First-principles data

| crystal | symmetry | theory | result |
|---|---|---|---|
| rhombohedral Mg-La-Pd compound Mg2LaPd9 | No. 166 | DFT (PBEsol) | E_f -0.5 eV atom⁻¹ |
| trigonal GaAlSb2 (gallium aluminum antimonide) | No. 156 | DFT (PBE) | K_0 47 GPa |